formula  symmetry  system  method  remark  result
Zr2RuSi2  Immm  -  AM05  -  density of states within about 0.2 eV of the Fermi level 0.565 states/eV per atom
AuSn2  Pnnm  ε_biax = +4.5% in the (010) plane  TPSS  -  density of states within about 0.2 eV of the Fermi level 0.432 states/eV per atom
Zr3Pt  Pm-3n  -  MS2  doubtful: the average over energy may be far from the value at the Fermi level itself, and can even change the other way  density of states within about 0.2 eV of the Fermi level 1.121 states/eV per atom
Mo2CoB2  Immm  ε_biax = +1% in the (001) plane  HISS  -  density of states within about 0.2 eV of the Fermi level 0.380 states/eV per atom; energy relative to the unstrained cell 4.365 meV/atom; mean in-plane stress, positive in tension 7.062 GPa